Ta3W13 (space group #38), neutral vacancy on the tantalum sublattice (next to 1 Ta and 7 W), 32 atoms/cell; r2SCAN+SOC; N(E) within ~0.4 eV of EF: 0.444 states/eV per atom
IrO2 (space group #205), selenium at the iridium position, with 12.5% selenium; PBEsol; N(E) within ~0.4 eV of EF: 0.563 states/eV per atom
Ta7Ir6 (space group R-3m); vdW-DF3-opt1; N(E) within ~0.4 eV of EF: 0.824 states/eV per atom
BaPt2Al2 (space group #67), tin at the aluminum position (4-fold site), on 1 of 12 sublattice sites; r2SCAN; N(E) within ~0.4 eV of EF: 0.513 states/eV per atom
Ta2WGe3Si3 (space group #5); r2SCAN; N(E) within ~0.4 eV of EF: 0.276 states/eV per atom
Pd2F5 (space group #2), neutral vacancy on the fluorine sublattice (site 5 of 5), 28 atoms/cell; r2SCAN; N(E) within ~0.4 eV of EF: 0.452 states/eV per atom
Tl5Te3 (space group #140), phosphorus at the tellurium position (10-fold site), on 1 of 12 sublattice sites; LDA; N(E) within ~0.4 eV of EF: 0.382 states/eV per atom
Ti4Ta3NbC8 (space group #2); SOGGA11; N(E) within ~0.4 eV of EF: 0.302 states/eV per atom
La4BiTe7 (space group #115), neutral bismuth-on-tellurium antisite (site 4 of 5), 24 atoms/cell; HSE06 (remark: doubtful); N(E) within ~0.4 eV of EF: 0.217 states/eV per atom
Mg4IrPdGe2 (space group #187), neutral vacancy on the palladium sublattice, 32 atoms/cell; r2SCAN; N(E) within ~0.4 eV of EF: 0.216 states/eV per atom
ZrTa2C3 (space group #15); TM; N(E) within ~0.4 eV of EF: 0.286 states/eV per atom
La7RuPt4 (space group #8), gold at the platinum position (site 4 of 4), on 1 of 12 sublattice sites; PBEsol; N(E) within ~0.4 eV of EF: 0.763 states/eV per atom
Fe5Ir4 (space group I4/mmm); HSE06 (remark: not the ground state); N(E) within ~0.4 eV of EF: 0.504 states/eV per atom; spin polarization ratio near the Fermi energy: 9.48 %; highest spin magnetic moment among all atomic sites: 3.410 μB
PtTe (space group R-3m), Mg substituting for Pt, 12.5% Mg; r2SCAN+SOC; N(E) within ~0.4 eV of EF: 0.476 states/eV per atom
Ca4MgAg (space group #123), gold at the silver position, on 1 of 4 sublattice sites; LDA; N(E) within ~0.4 eV of EF: 0.919 states/eV per atom
Hf2TiMoN2 (space group #38); MS-PBEl; N(E) within ~0.4 eV of EF: 0.510 states/eV per atom
Pt3AuZn2 (space group #123), neutral vacancy on the platinum sublattice (next to 4 Pt and 8 Zn), 24 atoms/cell; optPBE-vdW; N(E) within ~0.4 eV of EF: 0.336 states/eV per atom
RuFeCoGa (space group #216), palladium at the cobalt position, on 1 of 8 sublattice sites; BEEF-vdW; N(E) within ~0.4 eV of EF: 0.701 states/eV per atom; spin polarization ratio near the Fermi energy: 11.63 %; net μ_spin per cell: 35.36 μB; highest spin magnetic moment among all atomic sites: 2.845 μB
Si6C (space group #160), neutral vacancy on the silicon sublattice (site 10 of 12), 42 atoms/cell; HSE06; N(E) within ~0.4 eV of EF: 0.147 states/eV per atom
Sc2CuSe (space group #11), sulfur at the selenium position, on 1 of 8 sublattice sites; BEEF-vdW; N(E) within ~0.4 eV of EF: 0.748 states/eV per atom
SrCuTiH6 (space group F-43m), neutral Ti-on-Sr antisite, 36-atom cell; BLYP; N(E) within ~0.4 eV of EF: 0.261 states/eV per atom; spin polarization ratio near the Fermi energy: 41.96 %; net μ_spin per cell: 6 μB; highest spin magnetic moment among all atomic sites: 2.229 μB
NpNi2Si2 (space group #139), neutral interstitial carbon, 40 atoms/cell; PBEsol; N(E) within ~0.4 eV of EF: 1.581 states/eV per atom; spin polarization ratio near the Fermi energy: -1.58 %; net μ_spin per cell: 0.177 μB
Rh7In (space group Fm-3m), neutral Rh vacancy (next to 2 In and 10 Rh), 32-atom cell; r2SCAN+rVV10; N(E) within ~0.4 eV of EF: 1.047 states/eV per atom
WMoSi2 (space group #99); rev-vdW-DF2; N(E) within ~0.4 eV of EF: 0.332 states/eV per atom
Ca2RhIn8 (space group P4/mmm), neutral In vacancy (site 3 of 3), 33-atom cell; r2SCAN+D3(BJ)-ATM; N(E) within ~0.4 eV of EF: 0.390 states/eV per atom
HfFe4Pd (space group #216), neutral hafnium-on-iron antisite, 24 atoms/cell; HSE06; N(E) within ~0.4 eV of EF: 0.489 states/eV per atom; spin polarization ratio near the Fermi energy: -29.85 %; net μ_spin per cell: 38.18 μB; highest spin magnetic moment among all atomic sites: 3.052 μB
Y2ScZn (space group #99), zirconium at the yttrium position (next to 1 Sc, 8 Y and 4 Zn), on 1 of 16 sublattice sites; HSE06; N(E) within ~0.4 eV of EF: 0.897 states/eV per atom
NiAg2Cu5 (space group R3m); PBEsol; N(E) within ~0.4 eV of EF: 0.487 states/eV per atom; spin polarization ratio near the Fermi energy: -12.78 %; highest spin magnetic moment among all atomic sites: 0.236 μB
Yb2CdS4 (space group #141), neutral vacancy on the cadmium sublattice, 28 atoms/cell; r2SCAN (remark: doubtful: the average over energy may be far from the value at the Fermi level itself, and can even change the other way); N(E) within ~0.4 eV of EF: 2.790 states/eV per atom
Zr3TiGe2 (space group #42); rMS-RPBEl; N(E) within ~0.4 eV of EF: 0.623 states/eV per atom
ScRu2P2 (space group #139), neutral interstitial argon, 25 atoms/cell; OFR2; N(E) within ~0.4 eV of EF: 0.372 states/eV per atom
SrGaSi (space group #109), neutral vacancy on the gallium sublattice, 30 atoms/cell; HSE06; N(E) within ~0.4 eV of EF: 0.329 states/eV per atom